| formula | theory | remark | result |
|---|---|---|---|
| Mg/MgO(100) (single adatom, bare surface) | transition-state theory on rev-vdW-DF2 with r2SCAN+rVV10's prefactor | the same calculation in r2SCAN+rVV10 missed its lab check on barriers; only a scale, as the barrier is under 3 kT | rate per path of hopping in the easiest direction (400 °C) 1.5e+12 s⁻¹ |
| single Mo atom adsorbed on Cu(100) | transition-state theory on RPBE with r2SCAN+rVV10's prefactor | the same calculation in r2SCAN+rVV10 missed its lab check on barriers | rate per path of hopping in the easiest direction (25 °C) 74000 s⁻¹; rate per path of hopping in the easiest direction (100 °C) 2.4e+06 s⁻¹; rate per path of hopping in the easiest direction (250 °C) 1.3e+08 s⁻¹; rate per path of hopping in the easiest direction (400 °C) 1.2e+09 s⁻¹ |
| single Ni adatom on a 1-ML pseudomorphic Ni film on Ru(0001) | transition-state theory on r2SCAN+rVV10 with PBEsol's prefactor | not checked against measurements; it's partly embedded in the top layer; the added element's arrangement is assumed | rate per path of hopping in the easiest direction (25 °C) 3.4e+07 s⁻¹; rate per path of hopping in the easiest direction (100 °C) 3.8e+08 s⁻¹; rate per path of hopping in the easiest direction (250 °C) 6.1e+09 s⁻¹; rate per path of hopping in the easiest direction (400 °C) 2.8e+10 s⁻¹ |
| single Mo adatom on the W(110) surface whose outermost layer is one-quarter Pt | transition-state theory on PBEsol with r2SCAN+rVV10's prefactor | not checked against measurements; the added element's arrangement is assumed | rate per path of hopping in the easiest direction (25 °C) 3.3e-09 s⁻¹; rate per path of hopping in the easiest direction (100 °C) 5.3e-05 s⁻¹; rate per path of hopping in the easiest direction (250 °C) 3.4 s⁻¹; rate per path of hopping in the easiest direction (400 °C) 1500 s⁻¹ |
| single Cu adatom on the Mo(110) surface whose outermost layer is one-quarter In | transition-state theory on PBEsol with r2SCAN+rVV10's prefactor | not checked against measurements; the added element's arrangement is assumed | rate per path of hopping in the easiest direction (25 °C) 0.81 s⁻¹; rate per path of hopping in the easiest direction (100 °C) 280 s⁻¹; rate per path of hopping in the easiest direction (250 °C) 210000 s⁻¹; rate per path of hopping in the easiest direction (400 °C) 8.4e+06 s⁻¹ |
| isolated Cu adatom on Co(0001) under 1.5% biaxial compressive strain | transition-state theory on r2SCAN+rVV10 with RPBE's prefactor | not checked against measurements; only a scale, as the barrier is under 3 kT | rate per path of hopping in the easiest direction (25 °C) 1.8e+11 s⁻¹; rate per path of hopping in the easiest direction (100 °C) 2.8e+11 s⁻¹; rate per path of hopping in the easiest direction (250 °C) 4.6e+11 s⁻¹; rate per path of hopping in the easiest direction (400 °C) 6.1e+11 s⁻¹ |
| isolated Co adatom on Ni(111) under 1.5% biaxial compressive strain | transition-state theory on RPBE | not checked against measurements; only a scale, as the barrier is under 3 kT | rate per path of hopping in the easiest direction (100 °C) 1.5e+11 s⁻¹; rate per path of hopping in the easiest direction (250 °C) 3.3e+11 s⁻¹; rate per path of hopping in the easiest direction (400 °C) 5.2e+11 s⁻¹ |
| a single Cu adatom on Ir(111) under 1.5% of biaxial tension | transition-state theory on r2SCAN+rVV10 | not checked against measurements; the program warned about an electronic state; only a scale, as the barrier is under 3 kT | rate per path of hopping in the easiest direction (400 °C) 1.2e+11 s⁻¹ |